DFT results

cubic perovskite BaZrO₃, (110) face; r2SCAN+rVV10; semi-local DFT ionization potential (IP) 6.33 eV; χ (semilocal DFT) 2.60 eV
ScInS₃ in No. 36; rev-vdW-DF2; average volume per atom 23.3 Å³/atom